Simulation summary

Compound, System, Theory, Remark, Arrhenius E_des for intact molecular desorption at 250 °C [eV], Base-10 logarithm of the rate constant for desorption of the intact molecule in s⁻¹ at 150 °C, Base-10 logarithm of the rate constant for desorption of the intact molecule in s⁻¹ at 250 °C, Base-10 logarithm of the rate constant for desorption of the intact molecule in s⁻¹ at 350 °C
a-SiO₂ slab with 4.1 surface OH per nm², "tris(acetylacetonato)ruthenium adsorbed on a full inhibitor layer of bis(dimethylamino)dimethylsilane (bound by SiMe2(NMe2)2 + H* → SiC4H12N* + C2H7N; 2.1 per nm²), cell footprint 1.45 nm²", transition-state theory on HSE06-D3(BJ)//r2SCAN+rVV10, not checked against measurements; crowded by its periodic images; one patch of a glass that a learned potential made; the slab has a lower form; with estimated vibrations, 0.83, 9.4, 11.3, 12.6